Calculated properties

crystal	space group	case	theory	result
V₂MnGeN	I4/mcm	-	PBEsol	net magnetic moment 0.40 μB/atom
IrCu(100) surface	C2/m	10.7 Å film	mTASK	work function 4.71 eV
Hf₅MoN₆	P6̄m2	neutral missing N atom (v_N) (site 2 of 3), 48-atom cell	r²SCAN	density of states within about 0.4 eV of the Fermi level 0.395 states/eV per atom
CdMo₂₃Ir₈	I4̄m2	-	PBEsol	density of states within about 0.4 eV of the Fermi level 0.985 states/eV per atom